When NbMo (Pm-3m) is calculated with DFT-r2SCAN, the density of states within about 0.2 eV of the Fermi level is 0.551 states/eV per atom, the mean Fermi velocity is 8.794 10⁵ m/s and the energy relative to the P2/m structure is -65.74 meV/atom. We ran DFT-PBEsol on Ga2AlN3 (P3m1) and found that its elastic constant C33 is 406.7 GPa and its elastic constant C44 is 94.61 GPa.